Computed values

formula & space group & functional & remark & result \\
\hline
La$_2$Co$_3$RuGe$_4$ & P$\bar{4}$m2 & r²SCAN & metallic, and in good metals electrons carry most of the heat & Pugh ratio (K/G) 1.65; speed of sound (longitudinal) 5.06 km/s; shear wave velocity 2.93 km/s; average sound velocity 3.25 km/s; θ$_{Debye}$ 372 K; minimum lattice thermal conductivity 0.90 W m-1 K-1 \\
Sr$_2$ScAg$_3$Sn$_4$ & P$\bar{4}$m2 & r²SCAN & - & ρ × λ (worst axis) 219 ×10⁻¹⁶ Ω m² \\